Simulation summary

## Rh Σ5(310) STGB with B–Zr co-segregation
VASP (PBEsol) results
solute segregation energy ΔE_seg: -1.31 eV per solute
GB excess volume: 1.24 Å

## Tl3TaTe2Se2 (space group Fmm2)
HSE06+D3 results
total magnetic moment per atom: 0.00 μB per atom

## BiGaO3 (space group Pcca)
hybrid DFT (HSE06) results
computed bandgap energy: 3.11 eV

## AcRh₂B₂ (space group Fddd, orthorhombic)
DFT (r2SCAN) results
formation enthalpy: -0.70 eV per atom

## LiSi2N3 (space group Cmc21)
G0W0 from r²SCAN results
computed difference between the direct and fundamental G0W0 band gaps without excitonic effects: 0.45 eV

## K₂Ca₂Si₂O₇ (space group P-31m, trigonal)
DFT (r2SCAN) results
ion-clamped dielectric constant (r²SCAN): 2.80

## AcGaGe (space group I4₁md, tetragonal), temperature: 300
PET-OMat, anharmonic (SCPH), static frequency at 300 K, on a structure that the potential relaxed and DFT didn't results
static frequency of the lowest Γ-point optical phonon at 300 K from SCPH with a machine-learned potential: 23 1/cm

## GaAs, doped with 10^17.6 cm⁻³ Zn, grown at 500 °C with anion share 0.5
VASP (PBEsol) results
log10 p (cm^-3): 17.55
acceptor level E_A: 0.0212 eV
thermodynamic supersaturation: -0.767 eV